We ran r2SCAN+rVV10//rev-vdW-DF2 on N2H4(a) → 2 NH2(a) over Mo(110) (remark: the same calculation in rev-vdW-DF2 missed its lab check) and found that its activation energy from the adsorbed reactant is 0.39 eV and its apparent activation barrier, referenced to the gas-phase reactant is -1.49 eV.